Calculated properties

Formula; Space group; System; Theory; Result
BiTaO4; P-1; Nb substituting for Bi (site 1 of 2), 1 in 4; DFT (PBEsol); ΔE_sub -0.9 eV
B2 NiAl; Pm-3m, no. 221; Sb dopant on an Al site, substituted fraction x = 1/16; r2SCAN meta-GGA; DOS near EF (about ±0.4 eV) 0.400 states/eV per atom
BiSF; P6_3mc, no. 186; (11-20) surface, d_slab = 8.1 Å; HISS; computed Eg (direct) 3.169 eV
PbGe4O9; P-6c2, no. 188; -; HSE06 hybrid DFT; computed band gap Eg 4.8 eV